{"compound": "4H-SiC", "space_group": "P63mc", "system": "In on C's site, on the 2b site with 4 Si neighbours at a mean 1.88 Å", "method": "DD-RSH-CAM", "shortest In–Si bond length, q = +1 [Å]": 2.30, "magnitude of the In displacement from its lattice site for defect charge +1 [Å]": 0.06, "shortest In–Si bond length, q = 0 [Å]": 2.28, "magnitude of the In displacement from its lattice site for defect charge 0 [Å]": 0.05, "shortest In–Si bond length, q = -1 [Å]": 2.27, "magnitude of the In displacement from its lattice site for defect charge -1 [Å]": 0.01}